Computed values

When BaMg2Sb2 (I4/mmm) is calculated with r2SCAN (remark: without LO-TO splitting), the highest optical phonon frequency at Γ is 269 cm^-1.